HfPtGe2 [Pmn21], -1% biaxial strain in the (001) plane / PET-OMAD-S (machine-learned potential) / total energy per atom referenced to zero strain 1.600 meV per atom / average in-plane stress (σ_xx + σ_yy)/2 (tensile > 0) -1.488 GPa
Li₂TaNbO₆ [R3̄], +2.4% [11̄00] uniaxial strain / DFT (PBE) / total energy per atom referenced to zero strain 3.862 meV per atom / axial stress under uniaxial loading (tensile positive) 5.008 GPa
monoclinic NaOH, (001) biaxial strain, ε = -1% / r2SCAN meta-GGA / total energy per atom referenced to zero strain 0.749 meV per atom / average in-plane stress (σ_xx + σ_yy)/2 (tensile > 0) -1.187 GPa
Co₅Cu [P6̄m2], (0001) biaxial strain, ε = +3% / SevenNet-0 (machine-learned potential) / total energy per atom referenced to zero strain 25.47 meV per atom / average in-plane stress (σ_xx + σ_yy)/2 (tensile > 0) 12.06 GPa